Simulation summary

Q: What does r2SCAN+rVV10 give for the band of the Hf-O stretch of OH bonded to Hf (mixed with the bend of OH bonded to Hf; one mode per cell) at the reacting site after the step Hf-O-H* + SiMe3(NMe2) → Hf-O-SiMe3* + HNMe2 (earlier: HfCl4 binds at O-H and loses Cl as HCl, then H2O replaces the grafted group's Cl with OH, releasing HCl (three times)) on α-cristobalite SiO2(101) with 4.9 single silanols per nm² (1.6 nm² cell) (remark: such values missed their lab check in r2SCAN+rVV10; the product may have lower forms)?
A: The harmonic vibrational frequency is 623 cm-1.